triclinic CuFNbO3 [P-1, No. 2] / r2SCAN+U+rVV10 / density 5.05 g/cm^3 / decomposition energy (negative if stable) 6 meV per atom
half-Heusler ScNiSb [F-43m] / r2SCAN+rVV10 / density 6.74 g/cm^3 / decomposition energy (negative if stable) -240 meV per atom / cohesive energy per atom 4.97 eV/atom
hexagonal Cs6HfS4 [P63mc, No. 186] / r2SCAN+rVV10 / density 4.16 g/cm^3 / decomposition energy (negative if stable) 60 meV per atom / cohesive energy per atom 3.47 eV/atom / DOS(EF) 0.65 per eV per atom
TaRh2 [Pnma] / r2SCAN / density 14.17 g/cm^3 / decomposition energy (negative if stable) 12 meV per atom / cohesive energy per atom 6.90 eV/atom / DOS(EF) 0.42 per eV per atom
tetragonal Cu4MgSc3 [P4/mmm, No. 123] / r2SCAN / density 5.17 g/cm^3 / decomposition energy (negative if stable) 23 meV per atom / cohesive energy per atom 3.88 eV/atom / DOS(EF) 0.63 per eV per atom
AlB2-type VB2 [P6/mmm] / r2SCAN / density 5.18 g/cm^3 / decomposition energy (negative if stable) -61 meV per atom / cohesive energy per atom 6.46 eV/atom / DOS(EF) 0.39 per eV per atom; vs expt.: density = 5.1 g/cm³ (AlB2 type, X-ray density), cohesive energy = 438.2 kcal/mol (derived from the formation enthalpy)
cubic LiTl [Fd-3m, No. 227] / r2SCAN / density 8.05 g/cm^3 / decomposition energy (negative if stable) 64 meV per atom / cohesive energy per atom 2.02 eV/atom / DOS(EF) 0.19 per eV per atom
Re2N [P63/mmc] / rev-vdW-DF2 / density 18.61 g/cm^3 / DOS(EF) 0.38 per eV per atom
monoclinic As2Sc5 [C2/c, No. 15] / r2SCAN / density 4.15 g/cm^3 / decomposition energy (negative if stable) 38 meV per atom / cohesive energy per atom 4.61 eV/atom / DOS(EF) 0.80 per eV per atom
monoclinic AuBiPd4 [C2/m, No. 12] / LDA / density 14.36 g/cm^3 / decomposition energy (negative if stable) 30 meV per atom / DOS(EF) 0.46 per eV per atom
monoclinic Ni3RuSi2 [P21/m, No. 11] / r2SCAN / density 8.11 g/cm^3 / decomposition energy (negative if stable) 13 meV per atom / cohesive energy per atom 5.44 eV/atom / DOS(EF) 0.65 per eV per atom
Y2GeCl2 [R-3m] / r2SCAN+D4 / density 4.00 g/cm^3 / decomposition energy (negative if stable) -44 meV per atom
Ni3Sn-type Al3La / r2SCAN / density 4.07 g/cm^3 / decomposition energy (negative if stable) -29 meV per atom / cohesive energy per atom 4.16 eV/atom / DOS(EF) 0.34 per eV per atom; vs expt.: density = 4.12 g/cm³ (X-ray density)
Cu3GeH [Pm-3m] / r2SCAN+rVV10 / density 8.35 g/cm^3 / decomposition energy (negative if stable) 172 meV per atom / cohesive energy per atom 3.59 eV/atom / DOS(EF) 0.22 per eV per atom
SrSiO3 [P-1] / r2SCAN / density 3.66 g/cm^3 / decomposition energy (negative if stable) 38 meV per atom / cohesive energy per atom 6.23 eV/atom; vs expt.: SrSiO3 (hexagonal SrSiO3): density = 3.65 g/cm³ (single crystal)
rhombohedral Ni3Si4 [R-3m, No. 166] / r2SCAN / density 5.36 g/cm^3 / decomposition energy (negative if stable) 48 meV per atom / cohesive energy per atom 5.04 eV/atom / DOS(EF) 0.30 per eV per atom
monoclinic Dy4Hg5Ni2 [P2/m, No. 10] / r2SCAN+rVV10 / density 12.23 g/cm^3 / decomposition energy (negative if stable) 28 meV per atom / DOS(EF) 0.64 per eV per atom
hexagonal close-packed Ru / r2SCAN / density 12.44 g/cm^3 / decomposition energy (negative if stable) 1 meV per atom / cohesive energy per atom 6.30 eV/atom / DOS(EF) 0.77 per eV per atom; vs expt.: density = 12.37 g/cm³ (close-packed hexagonal, 298 K), cohesive energy = 640 kJ/mol (standard atomization enthalpy)
monoclinic AgHg2InSe4 [Cm, No. 8] / r2SCAN / density 6.78 g/cm^3 / decomposition energy (negative if stable) 21 meV per atom / cohesive energy per atom 2.42 eV/atom
V3GeN [Cmcm] / r2SCAN / density 6.78 g/cm^3 / decomposition energy (negative if stable) 18 meV per atom / cohesive energy per atom 5.34 eV/atom / DOS(EF) 0.73 per eV per atom
hexagonal Ni6SnZn [P-6m2, No. 187] / r2SCAN / density 9.38 g/cm^3 / decomposition energy (negative if stable) 33 meV per atom / DOS(EF) 0.68 per eV per atom
KV(HPO4)(PO4) [Pc] / r2SCAN+U / density 2.78 g/cm^3 / decomposition energy (negative if stable) 69 meV per atom
monoclinic C4TaTi4 [C2/m, No. 12] / r2SCAN / density 6.73 g/cm^3 / decomposition energy (negative if stable) 0 meV per atom / cohesive energy per atom 7.29 eV/atom / DOS(EF) 0.31 per eV per atom
Ba(O2)3 [C2/c] / r2SCAN / density 3.40 g/cm^3 / decomposition energy (negative if stable) 76 meV per atom / cohesive energy per atom 3.56 eV/atom
InSbTe [Pnma] / r2SCAN+rVV10 / density 6.03 g/cm^3 / decomposition energy (negative if stable) -5 meV per atom / cohesive energy per atom 2.95 eV/atom
orthorhombic BaO6Pb2Sr [Pmn21, No. 31] / r2SCAN / density 7.97 g/cm^3 / decomposition energy (negative if stable) 9 meV per atom / cohesive energy per atom 4.57 eV/atom
trigonal BaSi2 [P-3m1] / r2SCAN / density 4.20 g/cm^3 / decomposition energy (negative if stable) 31 meV per atom / cohesive energy per atom 4.22 eV/atom / DOS(EF) 0.28 per eV per atom; vs expt.: density = 4.26 g/cm³ (high-pressure form, EuGe2 type)
monoclinic Li3Ni4O8Ti [C2/m, No. 12] / r2SCAN / density 5.12 g/cm^3 / decomposition energy (negative if stable) 23 meV per atom / cohesive energy per atom 5.05 eV/atom / DOS(EF) 0.22 per eV per atom
tetragonal Cd2P4SiSn [I-4, No. 82] / r2SCAN+rVV10 / density 4.46 g/cm^3 / decomposition energy (negative if stable) 3 meV per atom / cohesive energy per atom 3.36 eV/atom
tetragonal Ru3Ta2Y [P4/mmm, No. 123] / r2SCAN / density 12.10 g/cm^3 / decomposition energy (negative if stable) -8 meV per atom / cohesive energy per atom 6.94 eV/atom / DOS(EF) 0.30 per eV per atom
ReAlSi [I4mm] / r2SCAN / density 9.92 g/cm^3 / cohesive energy per atom 5.78 eV/atom
orthorhombic Bi2La5Sn2 [Cmce, No. 64] / r2SCAN / density 7.23 g/cm^3 / decomposition energy (negative if stable) 2 meV per atom / cohesive energy per atom 4.48 eV/atom / DOS(EF) 0.70 per eV per atom